Computed values

With r2SCAN+SOC, we obtain for ordered Rb₀.₈K₀.₂H (R3̄m, #166) (constrained to the Cs₄KH₅ lattice) a calculated smallest direct gap of 3.405 eV.